{"formula": "LiGdSe2", "sg": "R-3m", "xc": "DFT (PBEsol)", "total magnetic moment per atom [Bohr magnetons per atom]": 1.75}
{"formula": "Fe3Ni2", "sg": "C2/m", "xc": "DFT (PBEsol)", "total magnetic moment per atom [Bohr magnetons per atom]": 1.82, "expt.": "Fe0.6Ni0.4 (alloy, Fm-3m): saturation moment per atom 1.82 μB"}
{"formula": "Co3Ni2Cu3Al8", "sg": "Pmm2", "xc": "DFT (PBEsol)", "total magnetic moment per atom [Bohr magnetons per atom]": 0.05}
{"formula": "GdC2", "sg": "I4/mmm", "xc": "r²SCAN+rVV10", "remark": "not the ground state", "total magnetic moment per atom [Bohr magnetons per atom]": 2.33}
{"formula": "(111) L12 Fe3Ni surface", "case": "4.0 Å thick film", "xc": "DFT (PBEsol)", "total magnetic moment per atom [Bohr magnetons per atom]": 2.16}
{"formula": "(010) MnNiP surface", "sg": "Pnma", "case": "5.2 Å thick film", "xc": "DFT (LDA)", "total magnetic moment per atom [Bohr magnetons per atom]": 1.14}
{"formula": "VSnS4", "sg": "P2/m", "xc": "PBE+D3(BJ)", "total magnetic moment per atom [Bohr magnetons per atom]": 0.12}
{"formula": "V2Cl2FBr3", "case": "freestanding sheet", "xc": "HSE03", "total magnetic moment per atom [Bohr magnetons per atom]": 0.50}